Computed values

CoNiAlSi in P2_1, monoclinic was studied in r²SCAN, where its shear modulus G equals 113 GPa and its E equals 285 GPa.
TmRhIn in P-62m was studied in GGA-PBE, where its shear modulus G equals 30.3 GPa and its E equals 83 GPa.
B20 RhSn was studied in r²SCAN, where its shear modulus G equals 63 GPa and its E equals 166 GPa.
Within r²SCAN, KNb(BO3)2 in R-3m, rhombohedral is found to have a shear modulus G of 35 GPa and an E of 91 GPa.
Within r²SCAN, Nb3B2 in P4/mbm is found to have a shear modulus G of 176 GPa and an E of 426 GPa.
Within r²SCAN, RbNaBe2F6 in P-1 is found to have a shear modulus G of 10.1 GPa and an E of 26.2 GPa.
Eu3S2F4 in I4/mmm, tetragonal was studied in GGA-PBE, where its shear modulus G equals 37 GPa and its E equals 95 GPa.
Within r2SCAN+rVV10, calcium superoxide (Ca(O2)2) in C2/m, monoclinic is found to have a shear modulus G of 28 GPa and an E of 74 GPa.
Within r²SCAN, Cu2Be in P-62m, hexagonal (non-spin-polarized) is found to have a shear modulus G of 69 GPa and an E of 182 GPa.
Ti3V3Si2B in P-62m, hexagonal was studied in r²SCAN, where its shear modulus G equals 106 GPa and its E equals 261 GPa.
Within r²SCAN, Ba4Bi2O in I4mm is found to have a shear modulus G of 19.5 GPa and an E of 49 GPa.
NaSrN in P-62m, hexagonal was studied in r²SCAN, where its shear modulus G equals 30 GPa and its E equals 76 GPa.
Lu2AsH3 in P-3m1, trigonal was studied in r²SCAN, where its shear modulus G equals 64 GPa and its E equals 157 GPa.
Ta3C2P in P63/mmc was studied in r²SCAN, where its shear modulus G equals 178 GPa and its E equals 442 GPa.
Within r²SCAN, GdAu3 in Pmmn, orthorhombic is found to have a shear modulus G of 22 GPa and an E of 62 GPa.
chalcopyrite BeSiP2 was studied in GGA-PBE, where its shear modulus G equals 71 GPa and its E equals 170 GPa.
Within r²SCAN, NbAuAl in P6_3/mmc, hexagonal is found to have a shear modulus G of 74.4 GPa and an E of 195 GPa.
Within r²SCAN, Ba3MoB2O9 in P1, triclinic is found to have a shear modulus G of 21 GPa and an E of 54 GPa.
Within r²SCAN, Na2Cu2ZnTe3 in P63mc is found to have a shear modulus G of 19 GPa and an E of 49 GPa.
BaSn2O2(OH)2 in P21/m was studied in r2SCAN+rVV10, where its shear modulus G equals 13 GPa and its E equals 35 GPa.
LiYPt2P2 in P-3m1, trigonal was studied in r²SCAN, where its shear modulus G equals 45 GPa and its E equals 122 GPa.
Within r²SCAN, PrFe3CoSi4 in I4/mmm is found to have a shear modulus G of 114 GPa and an E of 279 GPa.
yttrium tetraboride (YB4) in P4/mbm, tetragonal was studied in r²SCAN, where its shear modulus G equals 149 GPa and its E equals 351 GPa. Experiment gives it a Young's modulus of 350 GPa.
Within GGA-PBE, sodium periodate (NaIO4) in P-1, triclinic is found to have a shear modulus G of 4.4 GPa and an E of 10 GPa.
Li4CaEuPb2 in P4/mmm, tetragonal was studied in r2SCAN+rVV10, where its shear modulus G equals 27.6 GPa and its E equals 65 GPa.
Within r²SCAN, Fe3GeN in I4/mcm, tetragonal (non-spin-polarized) is found to have a shear modulus G of 90 GPa and an E of 244 GPa.
Within r²SCAN, TcP in Pnma, orthorhombic is found to have a shear modulus G of 117 GPa and an E of 301 GPa.
ScPtGa4 in Cmcm (no spin) was studied in r²SCAN, where its shear modulus G equals 39 GPa and its E equals 103 GPa.
NaRuGe4 in I4/mcm, tetragonal was studied in r²SCAN, where its shear modulus G equals 38 GPa and its E equals 91 GPa.
Zr5Os4Cu in P4/nmm, tetragonal was studied in r²SCAN, where its shear modulus G equals 88 GPa and its E equals 229 GPa.
ZrV2C2 in P21212 was studied in GGA-PBE, where its shear modulus G equals 110 GPa and its E equals 283 GPa.
Within r²SCAN, Ir2SbAsTe2 in P21 is found to have a shear modulus G of 93 GPa and an E of 229 GPa.